Computed values

According to PBE, trigonal WNb2TaC2 (P3m1) has a lattice constant a of 3.117 Å, a lattice constant c of 19.53 Å, a density of 11.61 g/cm³, a mean distance to the nearest neighbour of 2.172 Å, a shortest distance from W to its first shell of neighbours of 2.139 Å and a longest distance from W to its first shell of neighbours of 2.140 Å.